Simulation summary

With r²SCAN+D3(BJ), we obtain for a neutral vacant zirconium site (Va_Zr) (site 3 of 3) in rhombohedral Zr5P2S4 [R-3m] (33-atom simulation cell) an average outward relaxation of the first-neighbor shell around the defect of -0.045 Å and a largest atomic shift in the host crystal of 0.220 Å.

With DFT (r2SCAN), we obtain for neutral antisite zinc on the lanthanum sublattice (Zn_La) (site 1 of 2) in monoclinic La3Ag3Zn8 [C2/m] (28-atom simulation cell) an average outward relaxation of the first-neighbor shell around the defect of -0.072 Å and a largest atomic shift in the host crystal of 0.417 Å.

Calculations on neutral antisite phosphorus on the aluminum sublattice (P_Al) (site 2 of 4) in orthorhombic ordered AlP0.25As0.75 [Pmn21] (32-atom simulation cell) with DFT (r2SCAN) yield an average outward relaxation of the first-neighbor shell around the defect of 0.070 Å and a largest atomic shift in the host crystal of 0.085 Å.

With DFT (r2SCAN), we obtain for a neutral vacant lead site (Va_Pb) (next to 1 As and 5 I) in triclinic Pb4AsI5 [P-1] (30-atom simulation cell) an average outward relaxation of the first-neighbor shell around the defect of -0.032 Å and a largest atomic shift in the host crystal of 0.196 Å.

With DFT (r2SCAN), we obtain for a neutral Sc-on-Y antisite (site 1 of 3) in Y3Sc4InN8 [Cm] (32-atom cell) an average outward relaxation of the first-neighbor shell around the defect of -0.063 Å and a largest atomic shift in the host crystal of 0.075 Å.

Calculations on a neutral Hf vacancy in HfTi3C2 [P63/mmc] (48-atom cell) with DFT (r2SCAN) yield an average outward relaxation of the first-neighbor shell around the defect of -0.001 Å and a largest atomic shift in the host crystal of 0.054 Å.

Calculations on a neutral vacant platinum site (Va_Pt) (site 3 of 5) in tetragonal Y3Pt12Ga [P4/mmm] (32-atom simulation cell) with DFT (r2SCAN) yield an average outward relaxation of the first-neighbor shell around the defect of 0.000 Å and a largest atomic shift in the host crystal of 0.041 Å.

With r²SCAN+D3(BJ), we obtain for a neutral vacant sulfur site (Va_S) (next to 1 Pt and 2 Sn) in monoclinic TiSn2PtS8 [P2/m] (24-atom simulation cell) an average outward relaxation of the first-neighbor shell around the defect of 0.098 Å and a largest atomic shift in the host crystal of 0.470 Å.

Calculations on a neutral O vacancy (site 10 of 10) in TaNb3O10 [P1] (28-atom cell) with hybrid DFT (HSE06) yield an average outward relaxation of the first-neighbor shell around the defect of -0.005 Å and a largest atomic shift in the host crystal of 0.227 Å.

With DFT (r2SCAN), we obtain for a neutral vacant platinum site (Va_Pt) (site 2 of 5) in tetragonal MoPt12In3 [P4/mmm] (32-atom simulation cell) an average outward relaxation of the first-neighbor shell around the defect of -0.022 Å and a largest atomic shift in the host crystal of 0.037 Å.

Calculations on a neutral vacant magnesium site (Va_Mg) in rhombohedral Mg2CrCo3S8 [R-3m] (28-atom simulation cell) with DFT (r2SCAN) (remark: not the ground state) yield an average outward relaxation of the first-neighbor shell around the defect of -0.074 Å and a largest atomic shift in the host crystal of 0.191 Å.

Calculations on a neutral Ge-on-Si antisite (site 4 of 7) in GeSi13 [P1] (42-atom cell) with DFT (r2SCAN) yield an average outward relaxation of the first-neighbor shell around the defect of 0.034 Å and a largest atomic shift in the host crystal of 0.034 Å.

Calculations on a neutral vacant cesium site (Va_Cs) (site 1 of 2) in triclinic Cs2GeSe4 [P-1] (28-atom simulation cell) with DFT (r2SCAN) yield an average outward relaxation of the first-neighbor shell around the defect of 0.033 Å and a largest atomic shift in the host crystal of 0.201 Å.

With DFT (r2SCAN), we obtain for a neutral Ge vacancy (next to 4 Pt) in Ti3Pt2NiGe3 [P3m1] (36-atom cell) an average outward relaxation of the first-neighbor shell around the defect of 0.017 Å and a largest atomic shift in the host crystal of 0.039 Å.

Calculations on neutral antisite iridium on the rhodium sublattice (Ir_Rh) in cubic MgIrRhAl [F-43m] (32-atom simulation cell) with DFT (r2SCAN) yield an average outward relaxation of the first-neighbor shell around the defect of 0.003 Å and a largest atomic shift in the host crystal of 0.011 Å.

With DFT (r2SCAN), we obtain for a neutral Fe vacancy (site 1 of 3) in Fe7B3 [P63mc] (40-atom cell) an average outward relaxation of the first-neighbor shell around the defect of -0.106 Å and a largest atomic shift in the host crystal of 0.106 Å.

With DFT (r2SCAN), we obtain for neutral antisite yttrium on the silver sublattice (Y_Ag) in monoclinic Sr2YAgSe4 [P2/m] (32-atom simulation cell) an average outward relaxation of the first-neighbor shell around the defect of -0.067 Å and a largest atomic shift in the host crystal of 0.134 Å.

With hybrid DFT (HSE06), we obtain for a neutral vacant bismuth site (Va_Bi) (site 2 of 3) in triclinic PbBi3Fe3TiO12 [P1] (40-atom simulation cell) (remark: not the ground state) an average outward relaxation of the first-neighbor shell around the defect of 0.261 Å and a largest atomic shift in the host crystal of 0.532 Å.

With DFT (r2SCAN), we obtain for neutral antisite palladium on the silicon sublattice (Pd_Si) in triclinic Pd8Si2S [P-1] (33-atom simulation cell) an average outward relaxation of the first-neighbor shell around the defect of 0.184 Å and a largest atomic shift in the host crystal of 0.825 Å.

Calculations on a neutral vacant tellurium site (Va_Te) in rhombohedral Hf2BTe [R-3m] (28-atom simulation cell) with DFT (r2SCAN) yield an average outward relaxation of the first-neighbor shell around the defect of 0.003 Å and a largest atomic shift in the host crystal of 0.069 Å.

Calculations on a neutral vacant arsenic site (Va_As) (site 4 of 5) in monoclinic Ga3Al3NAs5 [Pm] (24-atom simulation cell) with DFT (r2SCAN) yield an average outward relaxation of the first-neighbor shell around the defect of -0.259 Å and a largest atomic shift in the host crystal of 0.557 Å.

Calculations on neutral antisite silver on the antimony sublattice (Ag_Sb) in tetragonal LiAg2SbS4 [I-4] (32-atom simulation cell) with DFT (r2SCAN) yield an average outward relaxation of the first-neighbor shell around the defect of 0.039 Å and a largest atomic shift in the host crystal of 0.201 Å.

Calculations on a neutral vacant silver site (Va_Ag) in orthorhombic Mo4Pt3Ag [Cmm2] (32-atom simulation cell) with DFT (r2SCAN) yield an average outward relaxation of the first-neighbor shell around the defect of -0.066 Å and a largest atomic shift in the host crystal of 0.114 Å.

With DFT-PBEsol, we obtain for neutral antisite molybdenum on the selenium sublattice (Mo_Se) (3-fold site) in Chevrel phase CeMo6Se8 (30-atom simulation cell) (remark: doubtful) an average outward relaxation of the first-neighbor shell around the defect of -0.044 Å and a largest atomic shift in the host crystal of 0.325 Å.